a mean-field microkinetic model on RPBE//rev-vdW-DF2 (worse than guessing on published processes) run on Pt(111) surface under thermal ALD of Pt with Pt(CH2CHCH2)2, O3 and H2 supplied in turn, doses: 10 Pa for 2 s then 100 Pa for 10 s then 100 Pa for 10 s, with 5 s purges (remark: this model missed its lab check; the precursor already loosens a ligand as it lands; the model has no sink for the precursor's carbon, so any that stays limits growth; no sign that the precursor is stable; near this end, the outcome rests on a by-product's vapour pressure, which is very unsure) finished: upper bound of the ALD temperature window, 50–400 °C scan = 50 °C
a mean-field microkinetic model on r2SCAN+rVV10//rev-vdW-DF2 (worse than guessing on published processes) run on AB-type thermal ALD of Ru on Ru(10-11) (A = Ru(Et)(Cp)(CO)2, B = N2H4), doses: 10 Pa for 2 s then 100 Pa for 10 s, with 5 s purges (remark: this model missed its lab check; the model has no sink for the precursor's carbon, so any that stays limits growth; no sign that the precursor is stable) finished: upper bound of the ALD temperature window, 50–400 °C scan = 400 °C
a mean-field microkinetic model on r2SCAN+rVV10//rev-vdW-DF2 (worse than guessing on published processes) run on iridium thermal ALD on the Ir(100) surface by alternating Ir(acac)(CO)2 and O2 pulses, doses: 10 Pa for 2 s then 100 Pa for 10 s, with 5 s purges, acac: acetylacetonate (remark: this model missed its lab check; the model has no sink for the precursor's carbon, so any that stays limits growth; no sign that the precursor is stable) finished: upper bound of the ALD temperature window, 50–400 °C scan = 400 °C
a mean-field microkinetic model on rev-vdW-DF2 (worse than guessing on published processes) run on thermal MoF5–SiH4–H2 ABC ALD cycle for MoSi2 on the Mo/Si-terminated (110) face of tetragonal MoSi2, doses: 10 Pa for 2 s then 100 Pa for 10 s then 100 Pa for 10 s, with 5 s purges (remark: this model missed its lab check; growth from the precursor alone may be false; some by-products' volatility is assumed; by-products leave only because the model's crowding weakens their binding; a dose's limit may be the assumed depth at some temperatures) finished: upper bound of the ALD temperature window, 50–400 °C scan = 400 °C
a mean-field microkinetic model on RPBE//rev-vdW-DF2 (worse than guessing on published processes) run on Co(CO)3(NO)/CH3CH(CH3)OH thermal ALD process for Co on Co(0001), doses: 10 Pa for 2 s then 100 Pa for 10 s, with 5 s purges (remark: this model missed its lab check; the model has no sink for the precursor's carbon, so any that stays limits growth; no sign that the precursor is stable) finished: upper bound of the ALD temperature window, 50–400 °C scan = 350 °C